{"formula": "thermal ALD of Ni on Ni(111) using NiCp(NO) followed by N2O", "case": "doses: 10 Pa for 2 s then 100 Pa for 10 s, with 5 s purges", "xc": "a mean-field microkinetic model on optB88-vdW//rev-vdW-DF2 (worse than guessing on published processes)", "remark": "this model missed its lab check; the model has no sink for the precursor's carbon, so any that stays limits growth; self-limited growth", "net growth per cycle (GPC) of Ni at 400 °C [atoms/nm²]": 4.9}